First-principles data

Al2Se3 [#9] / DFT-r2SCAN / enthalpy of formation -1.01 eV atom⁻¹; vs experiment: formation enthalpy = -566.9 kJ/mol (monoclinic, 298.15 K)
Ni3RuSb3 [#4] / r²SCAN+rVV10 / total magnetic moment per atom 0.00 Bohr magnetons per atom
Fe2SiTa [#225], compare: mixture / LDA against the same mixture relaxed again / E(compound) − E(competing-phase mixture) in DFT-LDA 9 meV atom⁻¹
BaNiO4Y [#47] / r²SCAN+U / mean atomic volume 13.2 Å³/atom
Cr2NiRb2Te4 [#69] / r²SCAN+rVV10 / maximum on-site magnetic moment 3.52 μB / magnetization 0.00 T / magnetic energy difference ΔE = E_other − E_FM (lowest-energy other order) -56 meV per magnetic atom
Co6CrSiW4 [#166] / DFT-PBEsol / enthalpy of formation -0.23 eV atom⁻¹
Zn3SnSe5 [Pmma] / r²SCAN+rVV10 / mean atomic volume 24.8 Å³/atom
Co2CuLuO4 [#164] / r²SCAN+U / spin-spiral stabilization energy relative to the most stable collinear configuration 2.6 meV per magnetic atom / turn angle per unit length of the magnetic spiral 719 ° per nm / real-space periodicity of the spiral magnetic order 5 Å / canting angle from collinear alignment of the spin spiral's closest spins that rotate relative to each other 60 degrees
BeMg2O3 [#189] / DFT-r2SCAN / enthalpy of formation -2.69 eV atom⁻¹
RhCuZn2 [Fm-3m], (211) surface / DFT-r2SCAN / specific surface energy 1.64 J/m^2
Ca4As2Te [I-42d] / DFT-r2SCAN / mean atomic volume 27.0 Å³/atom
CuFe2S2Se2Tl [#3] / DFT-r2SCAN / mass density 5.00 g/cm3 / E_compound − E_competing phases 48 meV atom⁻¹ / E_coh per atom 3.75 eV atom⁻¹
Pb4Pd4VZr3 (111) surface [#215] / DFT-r2SCAN / specific surface energy 1.41 J/m^2
CoSe5Sr2Te [#119] / DFT-r2SCAN / enthalpy of formation -1.00 eV atom⁻¹
H2I2PtSr2 [#164] / DFT-HSE06 / calculated band-gap energy 2.11 eV
Li7Mn20O40 [#1] / r²SCAN+U / mass density 4.44 g/cm3 / E_compound − E_competing phases 38 meV atom⁻¹